Calculated properties

crystal & space group & theory & hole effective mass in the ab plane [m₀] & effective mass of holes in the c direction [m₀] \\
\hline
tetragonal LaTaN2S & P4mm, no. 99 & r2SCAN & 1.1 & 23 \\